We ran B2GP-PLYP-D3(BJ)//ωB97X-D3(BJ) on the gas-phase electron-impact dissociative ionization Ag(OH) + e⁻ → Ag⁺ + OH + 2e⁻ (remark: not checked against measurements) and found that its thermochemical threshold energy at 0 K is 9.86 eV. We ran scalar-relativistic r2SCAN on the Ti–Pd pair (neutral atoms, isolated) (lowest-energy electronic state found) and found that its energy of the next electron configuration found above the lowest (1.1 Å apart) is 0.02 eV, its energy of the next electron configuration found above the lowest (1.2 Å apart) is 0.01 eV, its energy of the next electron configuration found above the lowest (1.3 Å apart) is 0.12 eV, its energy of the next electron configuration found above the lowest (1.4 Å apart) is 0.39 eV, its energy of the next electron configuration found above the lowest (1.5 Å apart) is 0.60 eV and its energy of the next electron configuration found above the lowest (1.6 Å apart) is 0.50 eV. We ran rev-vdW-DF2 on the band of the bend of NH bonded to two Si (the higher in wavenumber of 2 such; 2 modes per cell) at the reacting site before the step N-H* + MoCl5 → N-MoCl4* + HCl on β-Si₃N₄(0001) functionalized with NH₂ at 6.0/nm² and NH at 6.0/nm² (cell covering 1.5 square nanometres) (remark: such values missed their lab check in r2SCAN+rVV10) and found that its harmonic wavenumber (intensity-weighted mean) is 1191 cm-1. When an O atom (bonded to 2 In and 2 Zn at 2.00 to 2.25 Å) in a-InGaZnO₄ model prepared by cooling at 3 K/ps (undefected host, quenched structure no. 5) is calculated with HSE06 on r2SCAN geometries (remark: such values missed their lab check; a learned potential made the glass), the quadrupole coupling C_Q of ¹⁷O is 2.65 MHz. We ran optB88-vdW//rev-vdW-DF2 on SiFI(ads) on PtSi(011) (b < a < c setting) with outermost Si layer (remark: the same calculation in rev-vdW-DF2 missed its lab check) and found that its formation energy (against HF(g), SiH4(g), HI(g) and H2(g)) is -2.70 eV. When P on O's site in monoclinic HfO2 (P21/c) (on the O site with 4 Hf neighbours at a mean 2.20 Å, net spin 0 μB at charge +5 and 1 μB at charge +4, in a metastable form at charge +5) is calculated with DD-r2SCAN + one-dimensional multiphonon theory with HSE06 coupling (remark: it has rearranged away from the named sites; one charge is never the lowest (negative U); an unsure charge correction; the carrier moves to other atoms on the way, and a lower barrier may exist; one vibration describes it poorly; other routes probably dominate; depends on where the coupling is taken; such values missed their lab check badly, and real capture can be far faster), the direct multiphonon capture cross-section at 300 K (electron capture at charge +5) is 8.4e-21 cm². When C2/m β-Ga₂O₃ with 2.5% Sb substitution on the Ga sublattice (9.5×10²⁰ dopants/cm³) (charge-neutral periodic doping, site bonded to 6 oxygen atoms, cell fixed to the undoped r2SCAN lattice, dopant site symmetry m, no spin-orbit interaction) is calculated with r2SCAN meta-GGA (remark: not checked against measurements), the band velocity relative to the undoped band's (corrected for the array's band folding, conduction band, at the level that one electron per dopant would reach) is 0.93, the spectral weight kept by the unfolded band (conduction band, at the level that one electron per dopant would reach) is 84 %, the share of the band on Sb (conduction band, at the level that one electron per dopant would reach) is 2.9 % and the share of the band on the replaced atom before doping (conduction band, at the level that one electron per dopant would reach) is 1.3 %. We ran r2SCAN-D4//ωB97X-D3(BJ) on gaseous WCp2 (name: bis(cyclopentadienyl)tungsten) (remark: not checked against measurements) and found that its vertical ionization energy is 5.88 eV, its adiabatic ionization energy is 5.82 eV, its vertical electron affinity is 0.26 eV, its adiabatic electron affinity is 0.35 eV and its anion vertical detachment energy is 0.27 eV.